Computed values

Within transition-state theory on optB88-vdW//r²SCAN+rVV10, H2 adsorbed on a full inhibitor layer of HCOOH (bound by HCOOH → CHO2* + ½ H2; 6.7 per nm²) on clean Cu(111) surface (1.48 nm² supercell, gas pressure 10 Pa) (remark: r2SCAN+rVV10 missed its lab check on layers' densities and losses) is found to have a lg θeq for molecular adsorption at 250 °C, with no reactions considered of -7.9. [Co(C3H4N2)(H2O)5]²⁺ + C3H4N2 ⇌ [Co(C3H4N2)2(H2O)4]²⁺ + H2O in water (ligand, in any protonation state: imidazole) was studied in r²SCAN-D4/SMD//B3LYP-D4 with 12 explicit outer waters (remark: the same calculation in ωB97M-V/SMD missed its lab check; the method's mean absolute error on like measurements is 1.9 log units), where its log10 K_assoc at T = 25 °C equals 1.9. the gas-phase dissociative electron attachment e⁻ + RhOBr → RhBr⁻ + O was studied in ωB97M-V//ωB97X-D3(BJ) (remark: not checked against measurements; unsure, as CCSD(T) disagrees), where its thermochemical onset at 0 K equals 1.89 eV. the transition state in the aqueous cleavage of the Hf-O bond of Hf(OH)3-OAl(OH)2(H2O) (a cluster model of doped or mixed HfO2) by water (3 further explicit waters, in pure water, hydrolysis; at this point: Hf-O breaks) was studied in B3LYP-D4/C-PCM, where its interatomic distance r(Hf-O) for the bond to the departing group equals 3.220 Å and its imag. freq. (abs. value) equals 106 cm⁻¹. Within PBEsol on r²SCAN geometries, an extra Au atom in amorphous Zr61Ni39 (relaxed from the largest voids, mean over sites) (remark: the same calculation in r2SCAN missed its lab check; a learned potential made the glass; single hops understate the barrier to diffusion) is found to have a minimum migration energy for one hop of 0.91 eV. Within r²SCAN+rVV10//rev-vdW-DF2, CH3CH2CH3* → CH3CHCH3* + H* on Co/Si-terminated CoSi(100) (remark: not checked against measurements; the slab's lower magnetic state isn't used) is found to have a reaction energy with each species adsorbed separately of 0.15 eV. An O atom (bonded to 3 In and 1 Zn; 2.72 Å from the defect) at an O vacancy holding two H (charge +2; as one H on metal and a hydroxyl; the missing O was bonded to 3 In and 1 Zn; nearest metals In at 2.0 Å, In at 2.5 Å, In at 2.6 Å, Zn at 2.6 Å and In at 3.6 Å) in a-In–Ga–Zn–O with cation ratio In:Ga:Zn = 5:1:3 was studied in r2SCAN (remark: not checked against measurements; a learned potential made the glass; without the cell's charged background, about 0.2 eV higher per unit of positive charge; with the core hole its sign may differ), where its initial-state ΔBE(O 1s) vs. the O mean in the defect-free film equals 0.20 eV and its initial-state O 1s core-level shift (CLS) from the same atom's binding energy in the pristine structure equals 0.31 eV. Within PW6B95-D3(BJ)//ωB97X-D3(BJ), the formation of PtH(CH3)2Cl(CO)2 from Pt(CH3)2(CO)2 and HCl by gas-phase oxidative addition (remark: the same calculation in ωB97M-V missed its lab check on transition metals' reaction enthalpies; the path may end in a higher isomer of the product) is found to have a molar reaction enthalpy ΔrH at T = 298 K of 28.9 kJ mol⁻¹.